gas-phase conversion of SiH(OCH3)3 to SiH2(OCH3)2 via protonolysis by H2 with release of CH3OH by PW6B95-D3(BJ)//ωB97X-D3(BJ) (remark: the same calculation in ωB97M-V missed its lab check on activation energies) -> activation enthalpy at 298 K (from separated reactants, singlet path) 213.9 kJ/mol
bare (10-10) face of AlN, C atom (in C2H6N; bonded to 3 H and N; C-N 1.45 Å; one of 2 alike) of reacted Sn(NMe2)4 (split into C4H12N2Sn (on Al and N), C2H6N (on Al and N) and C2H6N (on Al)), θ = 0.59 nm⁻² by r2SCAN+rVV10 (remark: other products may be lower) -> shortest bond length C-H 1.10 Å, longest bond length C-H 1.12 Å, height above the adsorbate-free surface's top heavy atom 2.4 Å
4H-silicon carbide (P6_3mc), complex of aluminum substituting for silicon and beryllium substituting for silicon, 4H polytype, charge -1, spin 1, on the hexagonal site of Si and the hexagonal site of Si, about C1 symmetry, nucleus: C with 2 Si at 1.84 to 1.85 Å, 1 Be at 1.85 Å and 1 Al at 2.00 Å, 3.2 Å from the atom with the most spin by HSE06 (remark: the ground state is unsure) -> principal ¹³C hyperfine value (smallest in size) 1.33 MHz, principal ¹³C hyperfine value (middle in size) 8.12 MHz, principal ¹³C hyperfine value (largest in size) 59.1 MHz, core-polarization part of the isotropic ¹³C hyperfine coupling -24.5 MHz
orthorhombic zirconium disilicide (Cmcm), palladium diffusion via vacancies, on Si's site, paired with a Si vacancy, axes c < a < b by r2SCAN (remark: not checked against measurements; activation energies built on it missed their lab check) -> migration barrier (within the (010) plane) 1.41 eV, upper bound on the migration barrier (in all three dimensions) 2.26 eV, top of the highest hop in which the guest moves (above the lowest guest-vacancy pair) 1.41 eV
interstitial Cu at the (11-22) twin boundary in WC-type TaN, one solute atom per 0.84 nm² by PBEsol (remark: not checked against measurements) -> Rice-Wang change in the work of separation per solute atom (negative if embrittling) (solute at its most stable site on either fracture surface) 0.20 eV
baddeleyite (zirconia), complex of aluminum substituting for zirconium and lanthanum substituting for zirconium, charge -1, spin 1/2, about C1 symmetry, nucleus: O with 3 Zr at 2.05 to 2.14 Å, 4.8 Å from the atom with the most spin by HSE06 (remark: this charge is never the stable one) -> net p spin on the atom (in its PAW sphere) 0.014 electrons
CoCl2(10-14) surface with one added formula unit of CoCl2, reaction Co* + 2 Cl* + 2 H2(g) → CoH2(g) + 2 HCl(g) at the added Co atom (originally bonded to 4 Cl), A = 1.49 nm² per surface cell by HSE06-D3(BJ)//r2SCAN+rVV10 (remark: r2SCAN+rVV10 missed its lab check on which materials etch) -> overall reaction energy per atom removed 4.57 eV
GaAs(110) (bare), band of the umbrella of CH3 bonded to Si (3 modes per cell) at the reacting site after the step SiMe3(NMe2) → SiMe3* + NMe2*, A_cell = 1.4 nm² by PBEsol (remark: not checked against measurements; the product may have lower forms; rough, from few k-points) -> infrared intensity (per cell, summed over both in-plane directions) 80 km/mol
an interstitial N2 molecule in amorphous In-Ga-Zn oxide (In:Ga:Zn = 2:1:3), mean over sites beside voids by HSE06 (remark: a learned potential made the glass; not checked against measurements; a lower hop is often missed; one hop doesn't show how mobile it is) -> lowest single-hop barrier (charge 0, N2 moves to another place) 1.73 eV
a shorted capacitor of wurtzite AlN (0001) between Ru(0001) electrodes, 8 cation planes thick, hcp Ru strained to fit the film, abrupt single-domain model, with 1 N added for each outermost cation at its top interface, polarized away from the top interface by r2SCAN+rVV10 (remark: the same calculation in HSE06 missed its lab check) -> electron barrier (interface that the polarization points away from) 3.32 eV, electron barrier (interface that the polarization points toward) 3.21 eV, hole barrier (interface that the polarization points away from) 1.60 eV, hole barrier (interface that the polarization points toward) 1.71 eV
O interstitial near the amorphous Al2O3/amorphous In3GaZn2O8 interface, a-In3GaZn2O8, 7.3 Å from interface 2, neighbours 1 In + 1 O + 1 Zn at q = +2, 2 In + 2 Zn at q = -2 by HSE06 (remark: one site in one model; shallow levels aren't counted) -> stable charge with the Fermi level at the VBM of amorphous In3GaZn2O8 2 e, stable charge with the Fermi level at the CBM of amorphous In3GaZn2O8 -2 e
polar orthorhombic (Pca21) Hf0.5Zr0.5O2 with Sr on 3.12% of the cation sites and compensating vacancies on 1.56% of the O sites, clamped to the polar phase's (111) plane at +2% biaxial strain, in its own lowest orientation, one quasi-random Zr16Hf15SrO63 cell by r2SCAN+rVV10 -> volume per cation site 34.53 Å³, mean in-plane stress (positive if tensile) 6.3 GPa